hydroxylated (010) face of beta-Ga2O3 bearing 5.8 terminal and 5.8 bridging OH groups per square nanometer, Cl atom (in Cl5Si2; bonded to Si; one of 4 alike) of the adsorbed product of the step O-H* + Si2Cl6 → O-Si(SiCl3)Cl2* + HCl (SiCl3 = trichlorosilyl), coverage 0.73 per nm² | r2SCAN+rVV10 (remark: the product may have lower forms) | Cl-Si bond distance 2.03 angstrom | z − z(top heavy atom of the adsorbate-free surface) 4.3 angstrom
hydroxylated anatase TiO2 (001) facet with 4.7 singly coordinated OH groups per nm², Cl atom (bonded to Si; one of 2 alike) of intact adsorbed SiCl4, coverage 0.78 per nm² | r2SCAN+rVV10 (remark: the real surface's full reconstruction is left out) | Cl-Si bond distance 2.04 angstrom | z − z(top heavy atom of the adsorbate-free surface) 2.0 angstrom